Simulation summary

RPBE on rescaled rev-vdW-DF2 geometries gives Zn substituting for one Co atom at a depth of 3.0 Å in Co/Si-terminated CoSi(100) (remark: the same calculation in rev-vdW-DF2 missed its lab check on pure metals; the clean slab may be magnetic) a substitution energy ΔE$_{sub}$ (Zn source: solid Zn, Co sink: bulk ferromagnetic Co) of 1.73 eV.
GGA-PBEsol predicts that anatase TiO2 with 1 Bi for Ti and 1 interstitial H in 8 formula units (lowest arrangement found, stress-free, space group P1, the ideal anatase cell's axes a ≤ b) (remark: the same calculation in r2SCAN+rVV10 missed its lab check; the cell is polar, so this may be a frozen ferroelectric's response) has a soft-mode wavenumber along a of 236 cm⁻¹, a soft-mode frequency ω$_s$ in the b direction of 77 cm⁻¹, a soft-mode frequency ω$_s$ in the c direction of 250 cm⁻¹, a soft-mode fraction of the ionic dielectric constant along a of 0.11, a relative contribution of the soft mode to the lattice dielectric constant along b of 0.49 and a soft-mode fraction of the ionic dielectric constant along c of 0.11.
scalar-relativistic r²SCAN gives a single gas-phase pair of neutral B and Zn atoms (lowest state found, V(r)/(Z_1Z_2e²/4πε_0r)) (remark: not checked against measurements) a ratio of the interatomic potential to the unscreened nuclear Coulomb repulsion at 0.8 Å of 0.0227, a ratio of the interatomic potential to the unscreened nuclear Coulomb repulsion at 0.9 Å of 0.0161, a ratio of the interatomic potential to the unscreened nuclear Coulomb repulsion at 1 Å of 0.0116, a ratio of the interatomic potential to the unscreened nuclear Coulomb repulsion at 1.1 Å of 0.00823, a ratio of the interatomic potential to the unscreened nuclear Coulomb repulsion at 1.2 Å of 0.00572 and a ratio of the interatomic potential to the unscreened nuclear Coulomb repulsion at 1.3 Å of 0.00384.
r²SCAN+rVV10//rev-vdW-DF2 gives SiCl$_2$F$_2$* → SiCl$_2$F* + F* on Ni/Si-terminated NiSi(111) (remark: not checked against measurements) an energy of reaction with all species adsorbed separately of -1.32 eV.
r²SCAN + Landauer transport gives the asymmetric 27.8° grain boundary (2 -8 7)/(-10 4 1) (Σ13) in CsCl-type NiAl (remark: this method missed its lab check on pure metals' clean boundaries; a form of nearly equal energy has another resistance) a specific resistance of 0.672 fΩ m², a mean reflection coefficient for electrons arriving from the (2 $\bar{8}$ 7) grain of 41.6 %, a mean reflection coefficient for electrons arriving from the ($\bar{1}$0 4 1) grain of 39.8 % and a Landauer conductance divided by cross-sectional area of 0.6060 ×10¹⁵ S/m².
r²SCAN+rVV10 predicts that a freestanding Hf$_{0.5}$Zr$_{0.5}$O$_2$ membrane with (100) faces and 6 cation layers, derived from the monoclinic P21/c polymorph (hafnium and zirconium occupying alternate planes, 4 H$_2$O added to each face of the 27 Å² cell) (remark: not checked against measurements; some molecules are loosely bound and turn easily; sensitive to the arrangement of H) has a mean Bader charge of H2O bound to no cations (at the face with the lower vacuum level) of 0.00 e.
r²SCAN+rVV10 gives the reaction SiH2(g) → SiH2* (addition to dangling bonds; the Si atom bridges the two sites) at the two atoms of one dimer (bare Ge and bare Ge) on 2×1-reconstructed Si(001), otherwise H-terminated (cell cross-section 2.36 nm² parallel to the surface) (remark: this method missed its lab check on barriers; no saddle was found) a barrier height with respect to the start of the path of 0.00 eV.
r²SCAN+rVV10 predicts that a single Ru adatom on Ta(110) covered by one pseudomorphic Mo layer (remark: the added element's arrangement is assumed) has a nearest-neighbour distance to Mo at the preferred adsorption site of 2.37 Å, an adsorption height at the most stable site, measured from the clean surface's topmost atom of 1.18 Å, a Bader charge at the lowest-energy site of -0.79 e and a magnitude of the Hirshfeld atomic spin population N↑ − N↓ of the adatom at the minimum-energy site of 0.00 μB.
r²SCAN+rVV10 predicts that Ge-doped wurtzite Al$_{0.67}$Sc$_{0.33}$N with Ge on 12.5% of cation sites and charge-compensating vacancies on 4.17% of cation sites (zero stress, single Al$_{24}$Sc$_{16}$Ge$_6$N$_{48}$ SQS, lowest-energy unconstrained switching path found, 48 f.u. reversed) (remark: not checked against measurements) has a ferroelectric switching barrier of 49.5 meV per formula unit.
r²SCAN+rVV10 gives P42/nmc Hf$_{0.5}$Zr$_{0.5}$O$_2$ containing 6.25 cation% Gd, 6.25 cation% Sc and compensating vacancies on 3.12% of O sites (cell and ions relaxed to zero stress, single Hf$_{14}$Zr$_{14}$Gd$_2$Sc$_2$O$_{62}$ SQS cell) an ECN(Gd) of 7.9, a mean bond distance of Gd to its bonded neighbours of 2.343 Å, an ECN(Hf) of 6.7, a mean bond distance of Hf to its bonded neighbours of 2.135 Å, an ECN(Zr) of 6.7 and a mean bond distance of Zr to its bonded neighbours of 2.159 Å.
r²SCAN+rVV10 predicts that 2-atom Ni cluster on a free-standing MoS$_2$ monolayer with 1/16 of the top-layer S atoms removed (energetically preferred 3D or upright adsorption geometry) has a minimum Ni-Ni interatomic distance in the cluster of 2.18 Å, a d$_{min}$(S_surf) of 2.16 Å, a Bader net charge on the supported cluster (positive = electron-deficient) of 0.35 e, a Hirshfeld-partitioned net spin moment on the supported cluster of 2.0 μB and an adhesion energy of the cluster to the support, without cluster relaxation energy (positive = attractive) of 2.92 eV.
HSE gives an N atom (bonded to 3 Si at 1.74 to 1.82 Å; 1.8 Å from the defect's centre; 1.8 Å into the amorphous Si3N4 from the interface at the N face (000-1) of Al0.25Ga0.75N) at a Si dangling bond (backed by three N) (charge 0; spin moment 1 μB; 1.0 Å into the amorphous Si3N4 from the interface at the N face (000-1) of Al0.25Ga0.75N) in a stack of slab of Al$_{0.25}$Ga$_{0.75}$N with Si$_3$N$_4$-covered polar faces (remark: one small model of the interface) a ground-state intrinsic atomic orbital charge q$_{IAO}$ of N of -1.07 e.
GGA-PBEsol gives tetragonal (P42/nmc) ZrO2 with uncompensated vacancies on 3.12% of the O sites (clamped to the polar phase's (111) plane at 0% biaxial strain, in its own lowest orientation, Zr32O62 cell) (remark: not checked against measurements) an orientationally averaged ε$_∞$ of 6.17.
TASK gives a C vacancy close to the SiO$_2$/4H-SiC interface, SiO$_2$ covering both polar faces of the 4H-SiC (in 4H-SiC at a depth of 3.8 Å from its Si-face (0001) interface with SiO$_2$ (no. 1), 4 Si in the site's first shell) (remark: one site in one model; the same calculation in HSE06 missed its lab check) an effective correlation energy U (negative for negative-U behavior), charge state +1 of 0.27 eV, an effective correlation energy U (negative for negative-U behavior), charge state 0 of 0.83 eV and an effective correlation energy U (negative for negative-U behavior), charge state -1 of 0.03 eV.
CCSD(T)//PBE0-D3(BJ) gives the gas-phase reaction GaCl(NH2)2 → GaCl(NH2) + NH2 (remark: not checked against measurements) a reaction enthalpy for bond cleavage at 298 K of 374.5 kJ mol⁻¹.
transition-state theory on optB88-vdW//r²SCAN+rVV10 predicts that the reaction O-[C3H9Si]* + AlMe2(OiPr) → O-AlMe(OiPr)* + [C3H9Si]Me (AlMe2(OiPr) = isopropoxodimethylaluminium) at a full inhibitor layer of (dimethylamino)trimethylsilane (bound by SiMe3(NMe2) + H* → SiC3H9* + C2H7N; 2.8 per nm²) on a-SiO$_2$ with a surface OH coverage of 4.1 per nm² (in-plane cell area 1.45 nm², pressure of the gas 10 Pa) (remark: not checked against measurements; one patch of a glass that a learned potential made; the slab has a lower form; with estimated vibrations) has a log10 of the net turnover frequency in s⁻¹ at 150 °C, neglecting competing reactions of -14.5, a log10 of the net turnover frequency in s⁻¹ at 250 °C, neglecting competing reactions of -12.6 and a log10 of the net turnover frequency in s⁻¹ at 350 °C, neglecting competing reactions of -11.2.